Computed values

At the LAK on r2SCAN geometries level, an O atom (bonded to 2 In and 1 Ga at 1.80 to 2.39 Å) in amorphous InGaZnO4 (defect-free, quenched sample 3) (remark: such values missed their lab check; a learned potential made the glass) shows a C_Q (e²qQ/h) of ¹⁷O of 4.00 MHz.